According to HSE06, an O vacancy with added 2 H near the interface of amorphous SiO2 on β-Ga2O3(-201) (1.0 Å into the β-Ga2O3 from interface 1) (remark: one site in one model; a metastable level; the passivant doesn't stay bonded at the defect; its depth differs with its charge; this method missed its lab check) has a thermodynamic transition level ε(+2/+1) relative to the β-Ga2O3 VBM of 3.97 eV.